interstitial H near the interface of SiO2 on Si0.75Ge0.25(110) strained to Si, 9.4 Å from interface 2 toward the Si0.75Ge0.25 bulk, bonded to 1 Ge and 1 Si when q = +1, to 1 Si when q = -1
functional: HISS
remark: one site in one model; shallow levels aren't counted; includes a wider rearrangement of the stack; its depth differs with its charge
stable charge state at the VBM of Si0.75Ge0.25: 1 e
stable defect charge state at EF = EC of Si0.75Ge0.25: -1 e